harmonic transition-state theory on r2SCAN+rVV10//rev-vdW-DF2 gives the reaction CH3C(CH)O* → CH3CO* + CH* on Ru(0001) (remark: the same calculation in rev-vdW-DF2 missed its lab check on barriers) a log10(k1/s⁻¹), forward step, T = 200 °C of 8.0, a log10(k1/s⁻¹), forward step, T = 300 °C of 8.8, a log10(k1/s⁻¹), forward step, T = 400 °C of 9.3 and a log10 of the reverse rate constant in s⁻¹ at 300 °C, per site at unit coverages of 5.1.
scalar-relativistic r2SCAN predicts that an isolated neutral Ru–Sn atom pair (lowest state found, a positive value means Sn is the positive end of the dipole) has a dipole moment μ at an interatomic distance of 0.8 Å of 1.23 D, a dipole moment μ at an interatomic distance of 0.9 Å of 0.93 D, a dipole moment μ at an interatomic distance of 1 Å of -0.56 D, a dipole moment μ at an interatomic distance of 1.1 Å of -0.20 D, a dipole moment μ at an interatomic distance of 1.2 Å of -0.10 D and a dipole moment μ at an interatomic distance of 1.3 Å of 0.43 D.
r2SCAN-D4//ωB97X-D3(BJ) gives the gas-phase dissociative ionization e⁻ + NMe2Pr → (CH3)2NCHCH2CH3⁺ + H + 2 e⁻ (parent molecule: N,N-dimethylpropylamine) a thermodynamic threshold energy at 0 K of 8.82 eV.
scalar-relativistic ωB97M-V predicts that an isolated pair of neutral Na and In atoms (lowest electronic state found, relative to the separate atoms) (remark: not checked against measurements) has an energy relative to the separated atoms at R = 0.5 Å of 1050.5 eV, an energy relative to the separated atoms at R = 0.6 Å of 596.6 eV, an energy relative to the separated atoms at R = 0.7 Å of 362.5 eV, an energy relative to the separated atoms at R = 0.8 Å of 232.8 eV, an energy relative to the separated atoms at R = 0.9 Å of 152.7 eV and an energy relative to the separated atoms at R = 1 Å of 97.15 eV.
PBEsol on HSE06 geometries predicts that Y on Si's site in beta-Si3N4 [P63/m] (charge -2, spin 1/2, about Cs symmetry, nucleus: Si with 4 N at 1.72 to 1.73 Å, 7.39 Å from the atom with the most spin) (remark: this charge is never the stable one; the isotropic part lacks core polarization) has a ²⁹Si Fermi contact term of -14.7 MHz and an axial component b of the ²⁹Si hyperfine tensor (A∥ = a + 2b) of -0.62 MHz.
HSE06 ΔSCF predicts that a C atom (bonded to 4 Si at 1.85 to 1.90 Å; 3.2 Å from the defect's centre; 1.4 Å into the 4H-SiC from the interface at the Si face (0001) of 4H-SiC) at Si on C's site (charge 0; 1.1 Å into the 4H-SiC from the interface at the Si face (0001) of 4H-SiC) in a stack of SiO2/4H-SiC (polar faces) (remark: atoms' shifts narrowly missed their lab check; one small model of the interface) has a shift in the carbon 1s core-electron binding energy from its mean inside the pristine 4H-SiC of -0.07 eV.
r2SCAN on HSE06 geometries gives a nitrogen–carbon defect pair (N_O–C_Si) in low quartz (SiO2) (charge 0, spin 1/2, about C1 symmetry, nucleus: Si with 4 O at 1.61 to 1.64 Å, 3.62 Å from the atom with the most spin) a spin density integrated over the atom's Voronoi cell of 0.002 electrons.
PBEsol ΔSCF on r2SCAN+rVV10 geometries gives a C atom (in C6H15O3Si; bonded to 2 H, O and C; C-O 1.44 Å, C-C 1.51 Å; one of 2 alike) of reacted Si(OEt)4 (split into C6H15O3Si (on W) and C2H5O (on W)) on clean W(110) (surface concentration Γ = 0.88 nm⁻²) (remark: its lab check passed, but had no case like this; other products may be lower) a binding energy of the C 1s photoemission line (zero at the Fermi level, calibrated using one measured line) of 286.24 eV.
HSE06 on r2SCAN geometries gives β-Ga2O3 (C2/m) containing H_O defects at 9.5×10²⁰ cm⁻³ (1.67% of all O sites) (uncharged dopants in a regular array, each next to 3 gallium atoms (1 in tetrahedral positions), r2SCAN lattice as before doping, mirror-only site symmetry, SOC ignored) (remark: not checked against measurements; another form is close in energy, and other methods may prefer it) a band velocity at EF normalised to the undoped value after correction for band folding by the dopant array of 0.84, an unfolded spectral weight at the Fermi level of 83 %, a relative H weight in the band's Fermi-surface states of 0.5 % and a percentage contribution of the replaced atom to the undoped band at the Fermi level of 0.9 %.
DFT-LDA gives GaN in the wurtzite structure ((0001) epitaxial film, in-plane biaxial strain +1%) (remark: not checked against measurements) a static dielectric tensor component ε11 = ε22 at constant strain (3 ∥ c) of 10.01 and an ε33^S (static) of 10.83.
ωB97M-V//ωB97X-D3(BJ) predicts that gaseous Ge(OEt) (name: ethoxogermanium) has an E(cation, optimized) − E(cation, neutral geometry) of -0.44 eV and an anion relaxation energy (E_relaxed − E_neutral geometry) of -0.14 eV.
r2SCAN on r2SCAN+rVV10 geometries gives an F atom (bonded to Mo, and to Ir of the surface; one of 3 alike) of intact adsorbed MoF6 on clean Ir(111) (surface concentration Γ = 0.98 nm⁻²) (remark: partly dissociated, with a bond stretched by over 18%) a Bader charge on F in the ground state of -0.63 e, a F Bader charge (core-hole state, incl. hole charge) of -0.02 e, an adsorbate Bader electron gain in the core-hole state (overstates charge transfer) of 0.58 and a spread of the F 1s initial-state shifts across like atoms (highest minus lowest) of 0.35 eV.